Relaxed structures from a DFT study of Si3Ge (P-4m2) with Ga on 0.521% of the Si sites (1.9×10²⁰ cm⁻³); ordered alloy, periodic array of neutral dopants, site beside 2 Si and 2 Ge, at the undoped r2SCAN lattice

They can include metastable forms, forms that only their symmetry keeps from distorting, and reference structures, such as a clean host or a free molecule. Many lattices were held, and may come from another functional.

A doped cell (1 Ga, 64 Ge and 191 Si atoms), relaxed in r2SCAN on the undoped crystal's lattice:
256
Lattice="0 15.5421 10.9852 15.5421 0 -10.9852 0 15.5421 -10.9852" pbc="T T T"
Si 13.605 13.608 -19.228
Si 13.582 15.55 -17.876
Ge 11.659 11.658 -16.479
Ge 11.651 15.532 -16.467
Si 11.657 9.714 -15.077
Si 7.77 13.599 -15.073
Si 11.651 13.594 -15.067
Si 7.769 17.485 -15.073
Si 11.654 17.485 -15.075
Si 11.651 21.376 -15.067
Si 9.714 9.714 -13.732
Si 13.599 9.715 -13.732
Si 5.827 13.6 -13.731
Si 9.71 13.595 -13.726
Si 13.6 13.6 -13.733
Si 9.713 17.485 -13.73
Si 13.6 17.485 -13.734
Si 13.6 21.37 -13.733
Si 13.601 7.772 -12.388
Si 9.71 11.654 -12.384
Si 13.6 11.658 -12.387
Si 5.822 15.542 -12.384
Si 9.712 15.541 -12.387
Si 13.599 15.543 -12.389
Si 9.712 19.429 -12.387
Si 13.599 19.427 -12.389
Si 13.6 23.312 -12.387
Ge 11.666 3.88 -10.984
Ge 7.774 7.772 -10.983
Ge 11.658 7.768 -10.985
Ge 3.884 11.659 -10.985
Ge 7.768 11.655 -10.983
Ge 11.656 11.656 -10.985
Ge 3.876 15.547 -10.984
Ge 7.769 15.543 -10.985
Ge 11.657 15.542 -10.986
Ge 7.769 19.427 -10.985
Ge 11.657 19.428 -10.986
Ge 11.656 23.314 -10.985
Si 11.645 1.943 -9.569
Si 7.773 5.828 -9.582
Si 11.66 5.824 -9.583
Si 3.885 9.715 -9.583
Si 7.771 9.714 -9.581
Si 11.657 9.712 -9.583
Si 0 13.599 -9.602
Si 3.882 13.603 -9.583
Si 7.769 13.6 -9.582
Si 11.656 13.599 -9.583
Ga 0 17.485 -9.565
Si 3.897 17.485 -9.569
Si 7.782 17.485 -9.582
Si 11.662 17.485 -9.583
Si 3.882 21.367 -9.583
Si 7.769 21.37 -9.582
Si 11.656 21.371 -9.583
Si 7.771 25.256 -9.581
Si 11.657 25.258 -9.583
Si 11.66 29.145 -9.583
Si 13.569 1.943 -8.223
Si 5.829 5.828 -8.24
Si 9.716 5.827 -8.239
Si 13.605 5.82 -8.242
Si 1.942 9.716 -8.239
Si 5.828 9.716 -8.24
Si 9.714 9.712 -8.24
Si 13.6 9.712 -8.239
Si 1.937 13.608 -8.242
Si 5.826 13.601 -8.239
Si 9.713 13.6 -8.24
Si 13.599 13.599 -8.239
Si 1.973 17.485 -8.223
Si 5.843 17.485 -8.242
Si 9.721 17.485 -8.24
Si 13.602 17.485 -8.238
Si 5.826 21.369 -8.239
Si 9.713 21.37 -8.24
Si 13.599 21.37 -8.239
Si 9.714 25.258 -8.24
Si 13.6 25.258 -8.239
Si 9.713 3.885 -6.894
Si 13.582 3.878 -6.891
Si 5.831 7.773 -6.899
Si 9.715 7.77 -6.895
Si 13.601 7.765 -6.9
Si 1.941 11.663 -6.9
Si 5.827 11.658 -6.895
Si 9.711 11.655 -6.899
Si 13.598 11.655 -6.896
Si 1.96 15.55 -6.891
Si 5.829 15.543 -6.894
Si 9.715 15.543 -6.896
Si 13.599 15.542 -6.894
Si 1.96 19.42 -6.891
Si 5.829 19.427 -6.894
Si 9.715 19.427 -6.896
Si 13.599 19.428 -6.894
Si 5.827 23.312 -6.895
Si 9.711 23.315 -6.899
Si 13.598 23.314 -6.896
Si 9.715 27.2 -6.895
Si 13.601 27.205 -6.9
Ge 7.769 0 -5.492
Ge 3.886 3.885 -5.491
Ge 7.769 3.886 -5.492
Ge 11.651 3.896 -5.482
Ge 0 7.772 -5.494
Ge 3.89 7.774 -5.498
Ge 7.772 7.77 -5.493
Ge 11.659 7.77 -5.493
Ge 0 11.659 -5.495
Ge 3.883 11.658 -5.493
Ge 7.77 11.657 -5.493
Ge 11.652 11.654 -5.498
Ge 0 15.546 -5.504
Ge 3.891 15.532 -5.482
Ge 7.773 15.542 -5.492
Ge 11.657 15.542 -5.491
Ge 0 19.424 -5.504
Ge 3.891 19.438 -5.482
Ge 7.773 19.428 -5.492
Ge 11.657 19.428 -5.491
Ge 3.883 23.312 -5.493
Ge 7.77 23.312 -5.493
Ge 11.652 23.316 -5.498
Ge 7.772 27.199 -5.493
Si 3.881 1.943 -4.087
Si 0 5.83 -4.089
Si 3.889 5.834 -4.096
Si 7.77 5.828 -4.088
Si 0 9.716 -4.091
Si 3.885 9.714 -4.092
Si 7.771 9.714 -4.091
Si 11.657 9.714 -4.092
Si 0 13.605 -4.095
Si 3.891 13.594 -4.081
Si 7.772 13.599 -4.088
Si 11.653 13.594 -4.096
Si 0 17.485 -4.095
Si 3.888 17.485 -4.09
Si 7.773 17.485 -4.088
Si 11.661 17.485 -4.087
Si 0 21.365 -4.095
Si 3.891 21.376 -4.081
Si 7.772 21.371 -4.088
Si 11.653 21.376 -4.096
Si 0 25.254 -4.091
Si 3.885 25.256 -4.092
Si 7.771 25.256 -4.091
Si 3.889 29.136 -4.096
Si 1.951 5.832 -2.755
Si 13.591 13.595 -2.755
Si 13.591 21.374 -2.755
Si 1.941 1.943 -2.739
Si 5.826 1.943 -2.744
Si 5.827 5.827 -2.746
Si 9.71 5.833 -2.741
Si 1.943 9.715 -2.747
Si 5.828 9.714 -2.747
Si 9.714 9.714 -2.747
Si 13.599 9.712 -2.747
Si 1.942 13.6 -2.748
Si 5.832 13.595 -2.741
Si 9.716 13.6 -2.746
Si 1.943 17.485 -2.749
Si 5.83 17.485 -2.744
Si 9.716 17.485 -2.744
Si 13.601 17.485 -2.739
Si 1.942 21.37 -2.748
Si 5.832 21.375 -2.741
Si 9.716 21.369 -2.746
Si 1.943 25.255 -2.747
Si 5.828 25.256 -2.747
Si 1.932 3.899 -1.407
Si 5.822 3.885 -1.399
Si 1.941 7.772 -1.403
Si 5.827 7.771 -1.403
Si 9.71 7.774 -1.399
Si 1.942 11.658 -1.402
Si 5.832 11.654 -1.399
Si 9.715 11.657 -1.403
Si 13.601 11.656 -1.403
Si 1.943 15.543 -1.404
Si 5.83 15.541 -1.402
Si 9.72 15.542 -1.399
Si 13.61 15.529 -1.407
Si 1.943 19.427 -1.404
Si 5.83 19.429 -1.402
Si 9.72 19.427 -1.399
Si 13.61 19.441 -1.407
Si 1.942 23.312 -1.402
Si 5.832 23.316 -1.399
Si 9.715 23.313 -1.403
Si 1.941 27.198 -1.403
Si 5.827 27.199 -1.403
Ge 0 3.891 -0.01
Ge 3.876 3.88 0.001
Ge 0 7.782 0.004
Ge 3.884 7.768 0
Ge 7.768 7.772 0.002
Ge 0 11.664 0.001
Ge 3.886 11.656 0
Ge 7.774 11.655 0.002
Ge 11.658 11.659 0
Ge 0 15.545 -0.001
Ge 3.885 15.542 0
Ge 7.773 15.543 0
Ge 11.666 15.547 0.001
Ge 0 19.425 -0.001
Ge 3.885 19.428 0
Ge 7.773 19.427 0
Ge 0 23.306 0.001
Ge 3.886 23.314 0
Ge 0 27.188 0.004
Si 0 5.829 1.384
Si 0 9.723 1.401
Si 3.885 9.712 1.402
Si 0 13.605 1.403
Si 3.886 13.599 1.402
Si 7.773 13.6 1.403
Si 0 17.485 1.403
Si 3.88 17.485 1.402
Si 7.76 17.485 1.403
Si 0 21.365 1.403
Si 3.886 21.371 1.402
Si 0 25.247 1.401
Si 1.937 5.82 2.743
Si 1.942 9.712 2.746
Si 5.828 9.712 2.745
Si 1.943 13.599 2.747
Si 5.829 13.599 2.746
Si 9.716 13.601 2.746
Si 1.94 17.485 2.748
Si 5.821 17.485 2.745
Si 9.699 17.485 2.744
Si 1.943 21.37 2.747
Si 1.941 7.765 4.085
Si 1.944 11.655 4.089
Si 5.831 11.655 4.086
Si 1.943 15.542 4.091
Si 5.827 15.543 4.089
Si 9.713 15.543 4.092
Si 1.943 19.428 4.091
Si 5.827 19.427 4.089
Si 1.944 23.314 4.089
Ge 0 7.768 5.49
Ge 0 11.655 5.492
Ge 3.89 11.654 5.487
Ge 0 15.542 5.495
Ge 3.886 15.542 5.494
Ge 0 19.428 5.495
Si 0 13.598 6.896
Si 0 17.485 6.899
Si 1.951 13.595 8.231
Si 1.932 15.529 9.578
Ge 0 15.537 10.975

A doped cell (1 Ga, 64 Ge and 191 Si atoms), relaxed in r2SCAN on the undoped crystal's lattice:
256
Lattice="0 15.5421 10.9852 15.5421 0 -10.9852 0 15.5421 -10.9852" pbc="T T T"
Si 15.522 17.485 -20.576
Si 13.602 13.602 -19.224
Si 13.607 15.547 -17.883
Ge 11.658 11.658 -16.478
Ge 11.662 15.543 -16.481
Si 11.657 9.715 -15.076
Si 7.774 13.594 -15.08
Si 11.657 13.601 -15.076
Si 15.534 13.595 -15.065
Si 7.772 17.485 -15.077
Si 11.659 17.485 -15.077
Si 11.657 21.369 -15.076
Si 15.534 21.375 -15.065
Si 9.714 9.714 -13.732
Si 13.599 9.714 -13.73
Si 9.714 13.599 -13.733
Si 13.595 13.594 -13.725
Si 9.715 17.485 -13.732
Si 13.604 17.485 -13.736
Si 13.595 21.376 -13.725
Si 13.601 7.77 -12.388
Si 9.713 11.657 -12.388
Si 13.594 11.654 -12.383
Si 5.832 15.534 -12.398
Si 9.715 15.542 -12.388
Si 13.599 15.542 -12.39
Si 9.715 19.428 -12.388
Si 13.599 19.427 -12.39
Si 13.594 23.316 -12.383
Ge 11.657 3.884 -10.986
Ge 15.527 3.877 -10.989
Ge 7.774 7.774 -10.981
Ge 11.658 7.769 -10.985
Ge 3.885 11.662 -10.982
Ge 7.77 11.658 -10.985
Ge 11.653 11.654 -10.981
Ge 7.771 15.544 -10.986
Ge 11.658 15.543 -10.985
Ge 3.901 15.551 -10.989
Ge 3.901 19.419 -10.989
Ge 7.771 19.426 -10.986
Ge 11.658 19.427 -10.985
Ge 11.653 23.316 -10.981
Si 11.642 1.943 -9.579
Si 7.772 5.828 -9.582
Si 11.659 5.826 -9.582
Si 3.885 9.715 -9.583
Si 7.771 9.716 -9.581
Si 11.656 9.711 -9.581
Si 0.005 13.607 -9.58
Si 3.881 13.607 -9.58
Si 7.769 13.601 -9.582
Si 11.656 13.6 -9.582
Si 3.906 17.485 -9.591
Si 7.786 17.485 -9.579
Si 11.664 17.485 -9.581
Si 3.881 21.362 -9.58
Si 7.769 21.368 -9.582
Si 11.656 21.37 -9.582
Si 7.771 25.254 -9.581
Si 11.656 25.258 -9.581
Si 11.659 29.144 -9.582
Si 13.59 1.943 -8.255
Si 5.838 17.485 -8.255
Si 5.828 5.828 -8.239
Si 9.715 5.827 -8.239
Si 13.602 5.825 -8.239
Si 5.827 9.715 -8.239
Si 9.714 9.714 -8.239
Si 13.6 9.712 -8.239
Si 1.943 13.59 -8.223
Si 5.825 13.602 -8.239
Si 9.712 13.6 -8.239
Si 13.599 13.599 -8.239
Ga 1.943 17.485 -8.239
Si 9.725 17.485 -8.24
Si 13.605 17.485 -8.239
Si 1.943 21.38 -8.223
Si 5.825 21.367 -8.239
Si 9.712 21.369 -8.239
Si 13.599 21.37 -8.239
Si 9.714 25.256 -8.239
Si 13.6 25.257 -8.239
Si 9.715 3.885 -6.895
Si 13.607 3.881 -6.897
Si 5.828 7.772 -6.896
Si 9.716 7.771 -6.897
Si 13.601 7.769 -6.895
Si 1.943 11.642 -6.899
Si 5.826 11.659 -6.895
Si 9.711 11.656 -6.897
Si 13.6 11.656 -6.896
Si 1.943 15.522 -6.887
Si 5.82 15.547 -6.897
Si 9.712 15.543 -6.895
Si 13.6 15.542 -6.895
Si 1.943 19.448 -6.887
Si 5.82 19.423 -6.897
Si 9.712 19.427 -6.895
Si 13.6 19.428 -6.895
Si 5.826 23.311 -6.895
Si 9.711 23.313 -6.897
Si 13.6 23.314 -6.896
Si 9.716 27.198 -6.897
Si 13.601 27.201 -6.895
Ge 7.772 -0.001 -5.493
Ge 3.885 3.885 -5.491
Ge 7.772 3.887 -5.493
Ge 11.662 3.885 -5.496
Ge 0.001 7.77 -5.493
Ge 3.885 7.77 -5.493
Ge 7.774 7.774 -5.497
Ge 11.658 7.77 -5.493
Ge 0.002 11.657 -5.492
Ge 3.884 11.657 -5.492
Ge 7.769 11.658 -5.493
Ge 11.654 11.653 -5.497
Ge 0.008 15.527 -5.489
Ge 3.877 15.527 -5.489
Ge 7.765 15.543 -5.496
Ge 11.656 15.541 -5.493
Ge 0.008 19.443 -5.489
Ge 3.877 19.443 -5.489
Ge 7.765 19.427 -5.496
Ge 11.656 19.429 -5.493
Ge 0.002 23.313 -5.492
Ge 3.884 23.313 -5.492
Ge 7.769 23.312 -5.493
Ge 11.654 23.317 -5.497
Ge 7.774 27.195 -5.497
Si 3.885 1.943 -4.087
Si 0 5.828 -4.088
Si 3.885 5.828 -4.088
Si 7.774 5.833 -4.095
Si -0.001 9.713 -4.089
Si 3.886 9.713 -4.089
Si 7.771 9.715 -4.09
Si 11.657 9.713 -4.09
Si 3.894 13.595 -4.08
Si 7.77 13.601 -4.09
Si 11.654 13.594 -4.095
Si 0.002 17.485 -4.101
Si 3.883 17.485 -4.101
Si 7.769 17.485 -4.092
Si 11.655 17.485 -4.091
Si 3.894 21.375 -4.08
Si 7.77 21.369 -4.09
Si 11.654 21.375 -4.095
Si -0.001 25.257 -4.089
Si 3.886 25.257 -4.089
Si 7.771 25.255 -4.09
Si 3.885 29.142 -4.088
Si 5.834 5.833 -2.753
Si 13.594 13.595 -2.753
Si 1.943 17.485 -2.752
Si 5.824 17.485 -2.751
Si 13.594 21.375 -2.753
Si 5.834 29.137 -2.753
Si 1.943 1.943 -2.741
Si 5.83 1.943 -2.747
Si 1.943 5.824 -2.742
Si 9.714 5.829 -2.748
Si 1.943 9.712 -2.746
Si 5.829 9.714 -2.745
Si 9.714 9.714 -2.746
Si 13.599 9.714 -2.745
Si 1.943 13.598 -2.746
Si 5.833 13.594 -2.739
Si 9.714 13.599 -2.748
Si 9.712 17.485 -2.747
Si 13.598 17.485 -2.747
Si 1.943 21.372 -2.746
Si 5.833 21.376 -2.739
Si 9.714 21.371 -2.748
Si 1.943 25.257 -2.746
Si 5.829 25.256 -2.745
Si 1.943 3.883 -1.392
Si 5.832 3.894 -1.412
Si 1.943 7.769 -1.401
Si 5.827 7.77 -1.402
Si 9.713 7.771 -1.402
Si 1.943 11.655 -1.401
Si 5.833 11.654 -1.397
Si 9.715 11.657 -1.402
Si 13.601 11.657 -1.402
Si 1.943 15.543 -1.405
Si 5.828 15.542 -1.404
Si 9.713 15.542 -1.403
Si 13.595 15.534 -1.412
Si 1.943 19.427 -1.405
Si 5.828 19.427 -1.404
Si 9.713 19.428 -1.403
Si 13.595 19.436 -1.412
Si 1.943 23.314 -1.401
Si 5.833 23.316 -1.397
Si 9.715 23.313 -1.402
Si 1.943 27.201 -1.401
Si 5.827 27.2 -1.402
Ge 0.001 7.765 0.003
Ge 3.885 7.765 0.003
Ge 7.77 7.769 0
Ge -0.001 11.656 0
Ge 3.887 11.656 0
Ge 7.774 11.654 0.004
Ge 11.658 11.658 0
Ge 0 15.542 -0.002
Ge 3.885 15.542 -0.002
Ge 7.77 15.543 0
Ge 11.657 15.544 -0.001
Ge 15.527 15.551 -0.004
Ge 0 19.427 -0.002
Ge 3.885 19.427 -0.002
Ge 7.77 19.427 0
Ge -0.001 23.314 0
Ge 3.887 23.314 0
Ge 0.001 27.204 0.003
Si 0.005 5.82 1.405
Si 0.001 9.712 1.402
Si 3.885 9.712 1.402
Si 0 13.6 1.402
Si 3.886 13.6 1.402
Si 7.772 13.6 1.403
Si 0.003 17.485 1.402
Si 3.883 17.485 1.402
Si 7.763 17.485 1.404
Si 0 21.37 1.402
Si 3.886 21.37 1.402
Si 0.001 25.257 1.402
Si 1.943 9.725 2.747
Si 5.827 9.712 2.747
Si 1.943 13.605 2.746
Si 5.828 13.599 2.746
Si 9.715 13.6 2.746
Si 1.943 17.485 2.746
Si 5.823 17.485 2.747
Si 9.703 17.485 2.745
Si 1.943 21.365 2.746
Si 1.943 25.245 2.747
Si 1.943 7.786 4.086
Si 1.943 11.664 4.089
Si 5.828 11.656 4.09
Si 1.943 15.545 4.091
Si 5.828 15.542 4.091
Si 9.715 15.543 4.09
Si 1.943 19.425 4.091
Si 5.828 19.428 4.091
Si 1.943 23.305 4.089
Ge 0.001 11.658 5.492
Ge 3.885 11.658 5.492
Ge 0 15.542 5.494
Ge 3.885 15.542 5.494
Ge 0 19.427 5.494
Si 0 13.599 6.897
Si 0.001 17.485 6.898
Si 1.943 13.604 8.243
Si 1.943 15.544 9.593
